Calculations on CSi$_4$ (No. 12) with r2SCAN yield a mean bond length between the C site and its 4 nearest neighbours of 1.972 Å.